Computed values

crystal, space group, case, method, remark, result
bare Cu(111) slab, -, "N atom (bonded to 3 C; one of 2 alike) of intact adsorbed 1,3-dimethylimidazol-2-ylidene, surface coverage 1.14 nm⁻²", PBEsol ΔSCF on r²SCAN+rVV10 geometries, "its lab check passed, but had no case like this; the hole is probably overscreened in this small cell", nitrogen 1s electron binding energy below the Fermi level after calibration against a single experimental peak 401.04 eV
bare Ru(0001), -, "(cyclopentadienyl)trimethoxohafnium adsorbed on a full inhibitor layer of aniline (bound by aniline → C6H6N* + ½ H2; 1.9 per nm²), less one molecule per cell,, 1.57 nm² cell", r²SCAN+rVV10, not checked against measurements, non-dissociative adsorption energy (negative if bound) -1.94 eV
amorphous InGaZnO4, -, "O atom (of a hydroxyl; neighbours Ga at 1.86 Å (which has 4 O), Ga at 1.91 Å (4 O); H at 1.046 Å; 1.05 Å from the defect) at an O vacancy holding two H (charge +2; as one H on metal and a hydroxyl; the missing O was bonded to 1 In, 1 Ga and 1 Zn; nearest metals Zn at 1.9 Å, Ga at 2.0 Å, In at 2.5 Å, Ga at 2.7 Å and Ga at 3.1 Å)", HSE06 ΔSCF on r²SCAN geometries, "a learned potential made the glass; without the cell's charged background, about 0.2 eV higher per unit of positive charge", O 1s core-level binding energy shift relative to the O average in the defect-free film 1.92 eV
gas-phase reaction Ag(NMe2) → AgH + MeN=CH2, -, -, PBE0-D3(BJ), -, "magnitude of the imaginary vibrational frequency at the first-order saddle point 957 cm⁻¹; d_TS(C-H), breaking bond 1.456 Å; d_TS(Ag-N), breaking bond 2.369 Å; d_TS(Ag-H), forming bond 1.853 Å"
wurtzite-structure GaN containing 25 at.% magnesium and 25 at.% hafnium relative to total cations, -, "unstressed, one Ga24Mg12Hf12N48 SQS, +P to −P along the lowest unconstrained path located, 48 f.u. switched", r²SCAN, not checked against measurements, switching barrier E_b 68.5 meV per formula unit
ZrO2 (Pca2₁) doped with Ge at 6.25% of the cation sublattice, -, "Zr30Ge2O64 SQS (one configuration), (111) film strained biaxially by +2%, collective polarization reversal with role reversal of polar and spacer layers", PBEsol, not checked against measurements; the polar phase is strongly distorted, switching barrier E_b 8.7 meV per formula unit; energy difference between the reversed and initial states at fixed dopant positions 0.0 meV per formula unit; spontaneous polarization P_s (half the switched charge along c) 37.2 μC cm⁻²
tetragonal (P4mm) BaTiO3(001) sandwiched between short-circuited Fe(001) electrodes, -, "17 cation planes with TiO2 outermost, Fe in the bcc structure strained to the film's in-plane cell, sharp-interface monodomain model", RPBE on r²SCAN+rVV10 geometries, "the same calculation in HSE06 missed its lab check; carriers spilled into the film in r2SCAN+rVV10, so barriers and fields reflect a pinned band edge, not the interface", Φ_n (P pointing away from the interface) 0.07 eV; Schottky barrier for electrons Φ_Bn (P toward the contact) -0.21 eV; hole Schottky barrier height with polarization pointing away from the interface 1.83 eV; hole Schottky barrier height with polarization pointing toward the interface 2.11 eV
zincblende Ge0.5Si0.5, -, Ni_Ge defect, r²SCAN, -, "net atomic charge of Ni from Bader analysis, defect charge state 0 -0.66 e; net atomic charge of Ni from Bader analysis, defect charge state -1 -0.71 e; net atomic charge of Ni from Bader analysis, defect charge state -2 -0.87 e"
gas-phase reaction MoO2F → MoO2 + F, -, -, optB88-vdW//PBE0-D3(BJ), -, "heat of reaction, ΔH, at 298 K 595.6 kJ mol⁻¹"
Ta(CO)2* dissociation to Ta(CO)* + CO* on Al3Ta(110)-Al, -, -, harmonic transition-state theory on RPBE//rev-vdW-DF2, -, "log10 k_f(200 °C) in s⁻¹ -2.5; log10 k_f(300 °C) in s⁻¹ 0.1; log10 k_f(400 °C) in s⁻¹ 2.0; log10 of the reverse rate coefficient in s⁻¹ per surface site at 300 °C, for unit coverages of the reacting species 12.2"
the gas-phase dissociation Ni(CO)2(thf)⁺ → Ni(CO)2 + THF⁺, -, thf: tetrahydrofuran, ωB97M-V//ωB97X-D3(BJ), not checked against measurements; the double hybrid and the other functionals disagree, 0 K dissociation energy 3.81 eV
"HfO2(001) (monoclinic, hydroxylated, bridging OH at 7.6 nm⁻²)", -, "O atom (in ClMoO2; bonded to Mo, and to Hf of the surface) of the adsorbed product of the step O-H* + MoO2Cl2 → O-MoO2Cl* + HCl, surface coverage 0.95 nm⁻²", HSE06 ΔSCF on r²SCAN+rVV10 geometries, "its lab check passed, but had no case like this; the product may have lower forms", "O 1s binding energy (referenced to the vacuum level of the adsorbate-free surface, calibrated to one measured line) 536.12 eV; oxygen 1s core-electron binding energy shift (ΔCEBE) from the same level in the substrate 0.81 eV"
sublimation Ti2(C6H15NSi)2(NMe2)4(s) → Ti2(C6H15NSi)2(NMe2)4(g) (C6H15NSi has SMILES CC(C)(C)[Si](C)(C)[N-2]), -, P21/c molecular crystal with 2 formula units in the primitive unit cell, rev-vdW-DF2, "this method missed its lab check on differences between like compounds; probably too high, as the crystal has no thermal expansion or disorder", "ΔS_subl (T = 298 K, P = 1 bar) 272 J/(mol K)"
gas-phase reaction Zr(CH3)2Cp2 → Zr(CH2)Cp2 + CH4, -, -, RPBE//PBE0-D3(BJ), not checked against measurements, "heat of reaction, ΔH, at 298 K 100.0 kJ mol⁻¹"
gas-phase dissociation RhH(chd)⁺ (rearranged) → Rh(chd) + H⁺, -, "chd: 1,3-cyclohexadiene", ωB97M-V//ωB97X-D3(BJ), not checked against measurements, 0 K dissociation energy 10.00 eV
gas-phase reaction AlCl3 + HF → AlFCl2 + HCl, -, -, transition-state theory on ωB97M-V//PBE0-D3(BJ), not checked against measurements; the saddle lies below the separated products; the reactants first form a complex; the barrier from the reactants' complex may be much higher; at the collision or kT/h limit, log10 of the effective first-order rate constant in s⁻¹ for 100 Pa of coreactant at 200 °C 7.0
AP-stacked bilayer SnSe2 along the sliding path from AbC AcB to AbC BaC, -, "out-of-plane pressure of 2 GPa, stacking labeled bottom to top, anions in uppercase", optB86b-vdW, the same calculation in r2SCAN+rVV10 missed its lab check; sensitive to the choice of valence shells, shear domain-wall width w from the Frenkel-Kontorova (FK) model 2.17 nm
gas-phase dissociative ionization e⁻ + allyl → CH2CHCH⁺ (rearranged) + H + 2 e⁻, -, parent molecule: allyl radical, ωB97M-V//ωB97X-D3(BJ), not checked against measurements, thermodynamic threshold energy at 0 K 11.82 eV
diamond cubic Si, Fd-3m, "interstitial Be, in its lowest form at each charge", HSE06, -, "minimum principal component of the elastic dipole tensor, charge state +1, Fermi level at the valence band maximum (positive for expansion) 0.0 eV; elastic dipole tensor, middle principal component, q = +1, E_F at VBM, positive if the defect expands the lattice 0.0 eV; P_1 in the +1 charge state for E_F = E_v (elastic dipole principal values ordered P_1 ≥ P_2 ≥ P_3, positive for dilatation of the crystal) 8.4 eV"
"amorphous mixed oxide of indium, gallium and zinc in the atomic proportions 1:2:1", -, "O atom (bonded to 1 In, 1 Ga and 1 Zn; to 1 In, 2 Ga and 1 Zn without the defect; 2.72 Å from the defect) at an O vacancy (charge +2; the missing O was bonded to 1 In and 2 Ga; nearest metals Ga at 2.0 Å, In at 2.4 Å, Ga at 2.6 Å, Zn at 2.6 Å and In at 3.2 Å)", r²SCAN, such values missed their lab check; a learned potential made the glass; includes a lasting rearrangement of the glass, ¹⁷O NMR quadrupolar coupling parameter C_Q 5.28 MHz; quadrupolar asymmetry parameter η_Q 0.50
aqueous [Hf(C2H4NO2)2(OH)2(H2O)], -, "pentagonal bipyramidal, singlet, ligand bound by 2 amine N and 2 carboxyl O; ligand, in any protonation state: glycinate", B3LYP-D4/C-PCM with 12 explicit outer waters, -, Hf–O(ligand carboxyl) bond distance (mean) 2.179 Å; average bond distance between Hf and the amine N of the ligand 2.361 Å; ⟨r(Hf–O_OH)⟩ 2.069 Å; average Hf–OH₂ bond length 2.228 Å; number of hydrogen bonds donated to outer-sphere water molecules 7; number of HOH···solute hydrogen bonds from the outer waters 7
phosphosilicate glass (PSG) with P:Si = 1:8 (Si32P4O74 model), -, "reaction P-O + H2 → P-H + H-O of one molecule with one P-O bond, one typical site, d(P–O) = 1.55 Å, ∠P–O–Si = 145°, attacked P coordination 4 O, leaving O coordination 1 P + 1 Si", transition-state theory on r²SCAN+rVV10, not checked against measurements; the glass is a bond-switching model; the highest of 2 saddles; the H passes by way of another atom; a higher saddle may lie on the way; no tunnelling or back reaction, "log10 prefactor (s⁻¹, incl. ZPE term, 900 °C) 12.3"
transition state of the gas-phase silylation Ir(CH2CHCHCH2)Cp + SiH4 → Ir(CH2CHCHCH2)(SiH3) + CpH, -, "singlet PES, step 2/2", ωB97X-D3(BJ), -, r_Ir–C (bond cleaved in the reaction) 2.10 Å; Ir–C Mayer BO (bond cleaved in the reaction) 1.23; r_H–Si (bond cleaved in the reaction) 2.37 Å; H–Si Mayer BO (bond cleaved in the reaction) 0.12; Ir-Si internuclear distance for the bond formed in going from reactants to products 2.36 Å; Ir–Si Mayer BO (bond made in the reaction) 0.82
interstitial Sr solute atom in organically modified silicate glass (SiCOH) with two methyl groups to every three Si, -, "net charge +1, mean of per-cell minimum-energy sites", r²SCAN, this method missed its lab check; the glass is a bond-switching model, distance between Sr and the closest atom 2.65 Å
amorphous SiO2 with 4.1 OH per nm², -, "RuO4 adsorbed on a full inhibitor layer of trimethoxy(phenyl)silane (bound by SiPh(OMe)3 + H* → SiC8H11O2* + CH4O; 2.1 per nm²), less one molecule per cell,, 1.45 nm² cell", r²SCAN+rVV10, not checked against measurements; one patch of a glass that a learned potential made; the reference layer relaxed to a lower form; the slab has a lower form, non-dissociative adsorption energy (negative if bound) -0.60 eV
interstitial H in amorphous Ga-Zn oxide (Ga:Zn = 1:5), -, mean over sites, HISS + transition-state theory with r²SCAN prefactors, a learned potential made the glass; not checked against measurements, "log10 of the jump rate in Hz at 100 °C, lowest-barrier H hop between metal neighbours, charge state -1 1.3; log10 of the jump rate in Hz at 250 °C, lowest-barrier H hop between metal neighbours, charge state -1 4.7; log10 of the jump rate in Hz at 400 °C, lowest-barrier H hop between metal neighbours, charge state -1 6.6"
Heusler AgAuZn2, -, -, r²SCAN + Boltzmann transport, this method missed its lab check, "phonon-limited electron mean free path at 295 K, calculated as ρλ divided by the phonon-limited resistivity 13.1 nm; current-weighted average mean free path of electrons at 295 K 13.9 nm"
gas-phase dissociative ionization e⁻ + tBuF → CH3CF(CH2)CH3⁺ (rearranged) + H + 2 e⁻, -, parent molecule: tert-butyl fluoride, B2GP-PLYP-D3(BJ)//ωB97X-D3(BJ), this method's mean absolute error is over its lab check's limit, thermodynamic threshold energy at 0 K 11.21 eV
pristine C54 TiSi2(001), -, "O atom (bonded to H, and to Ti of the surface) of intact adsorbed OH, surface coverage 0.64 nm⁻²", r²SCAN ΔSCF on r²SCAN+rVV10 geometries, "its lab check passed, but had no case like this; the thin slab distorts; the surface is metastable, as it has a lower form", oxygen 1s electron binding energy below the Fermi level after calibration against a single experimental peak 530.95 eV
TeCl(NCO)⁺ → NCO⁺ + TeCl (gas phase), -, -, ωB97M-V//ωB97X-D3(BJ), not checked against measurements, 0 K dissociation energy 5.44 eV
additional H atom in a-Ru50Ta50, -, "in one cell, at the highest saddle of the easiest endless path, with nearby atoms Ru 1.74, Ta 1.88, Ta 1.90 Å away", r²SCAN, a learned potential made the glass, Bader charge Q_B of hydrogen -0.46 e; approximate V̄_H per atom 2.9 Å³; maximum host-atom displacement (Ru atom) 0.22 Å
"Lu,Ta-codoped polar orthorhombic ZrO2 (Pca2₁) with 6.25% Lu and 6.25% Ta on the cation sites", -, "relaxed lattice parameters and positions (zero stress), one Zr28Lu2Ta2O64 SQS, no configurational averaging", PBEsol, not checked against measurements, a-axis lattice constant 5.256 Å; lattice constant b 5.051 Å; lattice constant c 5.072 Å